First-principles data

Q: What does PBEsol give for the (100) surface of Pt4Zn3Ga (I4/mmm) (10.0 Å film)?
A: The γ_surf is 1.79 J/m^2.